Q: What does PBE give for Ce2TaPO8 in Cm?
A: The magnetic moment per atom is 0.17 μB per atom.

Q: What does PBEsol give for MnFe3N in P4/mmm (+4.5% shear, axes [001] and [110])?
A: The magnetic moment per atom is 1.66 μB per atom.

Task: estimate the PBE+U result for MgCuO2 in P3m1 (P3m1 order with 25% unlike pairs).
Answer: magnetic moment per atom 0.25 μB per atom

Task: estimate the PBE+D2 result for CoAgAl in P3m1 (in the CoCuAl lattice).
Answer: magnetic moment per atom 0.26 μB per atom